| formula | space group | theory | formation energy referenced to the Fm-3m phases of YAs and YP [meV atom⁻¹] |
|---|---|---|---|
| ordered YAs0.5P0.5 | P4/mmm | SCAN | 9.026 |